{"compound": "bixbyite In2O3", "space_group": "Ia-3", "system": "Ge on In's site next to Zn on In's site, charge 0, on the In site with 6 O at 2.18 Å and the In site with 6 O at 2.13 to 2.23 Å", "method": "r2SCAN", "remark": "such values missed their lab check, which had only other elements", "In 3d ΔBE (initial state, defective minus perfect crystal, 2-atom average at 2.8 Å from the defect center) [eV]": 0.01, "defect-induced change in the 3d binding energy of one indium atom 3.9 Å from the center of the defect (initial-state model, relative to the perfect crystal) [eV]": -0.06, "defect-induced change in the 3d binding energy of one indium atom 4.5 Å from the center of the defect (initial-state model, relative to the perfect crystal) [eV]": -0.12}